compound, space group, theory, result
C9H7I2Mo, "P-1, #2", r2SCAN+rVV10, effective mass mn* for electrons 12° away from the a axis 2.0 mₑ; electron effective mass at 17° from c* 2.9 mₑ; electron effective mass at 13° from the b axis 6.0 mₑ
Mg2TiTa2N6, "C2/m, #12", r²SCAN, effective mass of electrons along the crystallographic b axis 0.36 mₑ; me* at 6° from [101] 0.48 mₑ; me* at 6° from [10−1] 1.7 mₑ
K2WOCl5, "I4mm, #107", r2SCAN+U+rVV10, in-plane electron effective mass m*ab 4.1 mₑ; me*[001] 2.3 mₑ
Na2Sc2NpSe6, "C2/m, #12", r2SCAN+rVV10, effective mass of electrons along the crystallographic b axis 1.9 mₑ; electron effective mass along a 4.1 mₑ
BiAsN, "Cm, #8", r2SCAN+rVV10, effective mass of electrons along the crystallographic b axis 0.20 mₑ; electron effective mass along a 0.23 mₑ; me* (⊥ ab) 10 mₑ
CaNiGe2O6, C2/c, r2SCAN+U, electron effective mass at 16° from the c axis 0.38 mₑ; conduction-band effective mass 16° off the bc-plane normal 0.39 mₑ; effective mass of electrons along the crystallographic b axis 0.41 mₑ
YSc2PuO8, Cmmm, r²SCAN, me*[001] 7.3 mₑ; electron effective mass along a 28 mₑ; effective mass of electrons along the crystallographic b axis 32 mₑ
NaLi3CoTeO6, "C2, #5", r2SCAN+U, conduction-band effective mass 4° off the bc-plane normal 0.59 mₑ; effective mass of electrons along the crystallographic b axis 0.68 mₑ; electron effective mass at 4° from the c axis 0.93 mₑ
Cr2S2BrCl, "Pmm2, #25", r2SCAN+rVV10, effective mass of electrons along the crystallographic b axis 0.21 mₑ; electron effective mass along a 12 mₑ; me*[001] 50 mₑ
Rb2NaNbTe4, "I-42m, #121", r2SCAN+rVV10, in-plane electron effective mass m*ab 0.82 mₑ; me*[001] 0.93 mₑ
Rb2SrZrSe4, "P2/m, #10", r2SCAN+rVV10, effective mass of electrons along the crystallographic b axis 0.29 mₑ; conduction-band effective mass along the [101] axis 1.3 mₑ; me* at 4° from [10−1] 5.6 mₑ
SrScAsO, "Pmc21, #26", r²SCAN, me*[001] 0.72 mₑ; electron effective mass along a 2.7 mₑ; effective mass of electrons along the crystallographic b axis 3.5 mₑ
Pd(SO4)2, C2/m, r2SCAN+rVV10, electron effective mass at 5° from the c axis 2.5 mₑ; conduction-band effective mass 5° off the bc-plane normal 3.8 mₑ; effective mass of electrons along the crystallographic b axis 10 mₑ
Rb3B6O10Br, "R3m, #160", r²SCAN, in-plane electron effective mass m*ab 0.49 mₑ; me*[001] 0.46 mₑ
CdNpVO6, C2/c, r²SCAN, effective mass mn* for electrons 23° away from the a axis 1.2 mₑ; conduction-band effective mass along the [101] axis 1.9 mₑ; effective mass of electrons along the crystallographic b axis 3.2 mₑ
TmHIBr, "R3m, #160", r2SCAN+rVV10, in-plane electron effective mass m*ab 1.2 mₑ; me*[001] 0.55 mₑ
Tl2Ba2O5, "Pnma, #62", r²SCAN, effective mass of electrons along the crystallographic b axis 0.78 mₑ; me*[001] 1.2 mₑ; electron effective mass along a 1.4 mₑ
LuNb3(PO4)6, R3, r²SCAN, in-plane electron effective mass m*ab 6.6 mₑ; me*[001] 7.9 mₑ
BiF3, Cmcm, r²SCAN, effective mass of electrons along the crystallographic b axis 0.77 mₑ; electron effective mass along a 0.88 mₑ; me*[001] 4.2 mₑ
Mg2CrI6, "C2/m, #12", r2SCAN+U+rVV10, effective mass of electrons along the crystallographic b axis 0.79 mₑ; electron effective mass along a 24 mₑ
RbNaS, P4/nmm, r2SCAN+rVV10, in-plane electron effective mass m*ab 0.31 mₑ; me*[001] 0.30 mₑ
CrPSe4, "P-1, #2", r2SCAN+rVV10, effective mass mn* for electrons 4° away from the a axis 0.71 mₑ; electron effective mass at 12° from the b axis 2.2 mₑ; electron effective mass at 12° from c* 12 mₑ
NaNiCo3O8, C2/m, r2SCAN+U, effective mass of electrons along the crystallographic b axis 4.1 mₑ; electron effective mass along a 5.0 mₑ
LaPaGe2O8, "I-4m2, #119", r²SCAN, me*[001] 15 mₑ
C4H12Si, "Pnma, #62", r2SCAN+rVV10, effective mass of electrons along the crystallographic b axis 0.54 mₑ; me*[001] 0.58 mₑ; electron effective mass along a 0.69 mₑ
MgGaAlS4, "Imma, #74", r²SCAN, electron effective mass along a 0.16 mₑ; me*[001] 0.21 mₑ; effective mass of electrons along the crystallographic b axis 0.27 mₑ
NaNpTiO5, C2/c, r²SCAN, electron effective mass at 3° from the c axis 1.6 mₑ; conduction-band effective mass 3° off the bc-plane normal 15 mₑ; effective mass of electrons along the crystallographic b axis 23 mₑ
Sr2SnO2S2, "C2/m, #12", r²SCAN, effective mass of electrons along the crystallographic b axis 0.43 mₑ; electron effective mass at 5° from c* 0.76 mₑ; effective mass mn* for electrons 5° away from the a axis 1.8 mₑ
GdZnAsO, "P4/nmm, #129", r²SCAN, in-plane electron effective mass m*ab 0.24 mₑ; me*[001] 1.3 mₑ
HgRu(SO4)2, P-1, r²SCAN, me* at 14° from [111] 4.9 mₑ; conduction-band effective mass 23° off the bc-plane normal 7.5 mₑ; me* at 20° from the (010) plane normal 12 mₑ
LiPbI3, P21/m, r2SCAN+rVV10, effective mass of electrons along the crystallographic b axis 0.24 mₑ; electron effective mass at 7° from c* 0.76 mₑ; effective mass mn* for electrons 7° away from the a axis 3.1 mₑ
C14H10IN, "Cc, #9", r2SCAN+rVV10, me* at 14° from [10−1] 4.4 mₑ; me* at 4° from [101] 5.5 mₑ; effective mass of electrons along the crystallographic b axis 36 mₑ